TaReSi (Ima2) by r2SCAN => Drude plasma frequency 1.76 eV, Fermi-surface rms average of vF 2.76 ×10⁵ m/s, resistivity–mean free path product (ρλ) 49.1 ×10⁻¹⁶ Ω m², minimum plasma frequency 1.48 eV, largest principal value of ωp 1.90 eV, ρλ along the most favorable axis 40.5 ×10⁻¹⁶ Ω m²
Ca2Pt3InAl4 (P-4m2, no. 115) by r2SCAN => Drude plasma frequency 5.12 eV, Fermi-surface rms average of vF 6.56 ×10⁵ m/s, resistivity–mean free path product (ρλ) 12.5 ×10⁻¹⁶ Ω m², minimum plasma frequency 3.51 eV, largest principal value of ωp 5.76 eV, ρλ along the most favorable axis 9.89 ×10⁻¹⁶ Ω m²
VWCrMn (F-43m, no. 216) by r2SCAN => Drude plasma frequency 4.85 eV, Fermi-surface rms average of vF 5.80 ×10⁵ m/s, resistivity–mean free path product (ρλ) 13.2 ×10⁻¹⁶ Ω m², current spin polarisation P -18 %
Ti6Rh2Al (C2/m, no. 12) by r2SCAN => Drude plasma frequency 3.19 eV, Fermi-surface rms average of vF 2.53 ×10⁵ m/s, resistivity–mean free path product (ρλ) 13.1 ×10⁻¹⁶ Ω m², minimum plasma frequency 2.35 eV, largest principal value of ωp 4.12 eV, ρλ along the most favorable axis 7.93 ×10⁻¹⁶ Ω m²
BaCa2Zn (I4/mmm, no. 139) by r2SCAN => Drude plasma frequency 2.28 eV, Fermi-surface rms average of vF 2.95 ×10⁵ m/s, resistivity–mean free path product (ρλ) 31.7 ×10⁻¹⁶ Ω m², minimum plasma frequency 2.27 eV, largest principal value of ωp 2.29 eV, ρλ along the most favorable axis 29.9 ×10⁻¹⁶ Ω m²
IrCu2 (P-3m1, no. 164) by r2SCAN => Drude plasma frequency 6.72 eV, Fermi-surface rms average of vF 5.82 ×10⁵ m/s, resistivity–mean free path product (ρλ) 7.84 ×10⁻¹⁶ Ω m², minimum plasma frequency 6.11 eV, largest principal value of ωp 7.01 eV, ρλ along the most favorable axis 7.35 ×10⁻¹⁶ Ω m²
TiSnSe (P4/nmm, no. 129) by r2SCAN => Drude plasma frequency 2.90 eV, Fermi-surface rms average of vF 4.28 ×10⁵ m/s, resistivity–mean free path product (ρλ) 31.7 ×10⁻¹⁶ Ω m², minimum plasma frequency 0.64 eV, largest principal value of ωp 3.52 eV, ρλ along the most favorable axis 21.8 ×10⁻¹⁶ Ω m²
Bi4Pd6O19 (I23, no. 197) by r2SCAN => Drude plasma frequency 1.11 eV, Fermi-surface rms average of vF 1.09 ×10⁵ m/s, resistivity–mean free path product (ρλ) 46.3 ×10⁻¹⁶ Ω m²
Ba4Zn (Pm-3m, no. 221) by r2SCAN => Drude plasma frequency 2.24 eV, Fermi-surface rms average of vF 3.26 ×10⁵ m/s, resistivity–mean free path product (ρλ) 33.4 ×10⁻¹⁶ Ω m², current spin polarisation P -30 %
Hf6GeBi2 (P-62m, no. 189) by r2SCAN => Drude plasma frequency 1.89 eV, Fermi-surface rms average of vF 2.95 ×10⁵ m/s, resistivity–mean free path product (ρλ) 44.2 ×10⁻¹⁶ Ω m², minimum plasma frequency 1.87 eV, largest principal value of ωp 1.91 eV, ρλ along the most favorable axis 43.6 ×10⁻¹⁶ Ω m²
Hf2MnFe (P4/mmm, no. 123) by r2SCAN => Drude plasma frequency 5.72 eV, Fermi-surface rms average of vF 4.34 ×10⁵ m/s, resistivity–mean free path product (ρλ) 7.27 ×10⁻¹⁶ Ω m², minimum plasma frequency 5.55 eV, largest principal value of ωp 6.05 eV, ρλ along the most favorable axis 6.00 ×10⁻¹⁶ Ω m²
CoNi3P2 (Ibam, no. 72) by r2SCAN => Drude plasma frequency 3.68 eV, Fermi-surface rms average of vF 3.43 ×10⁵ m/s, resistivity–mean free path product (ρλ) 13.9 ×10⁻¹⁶ Ω m², minimum plasma frequency 2.29 eV, largest principal value of ωp 4.22 eV, ρλ along the most favorable axis 11.0 ×10⁻¹⁶ Ω m²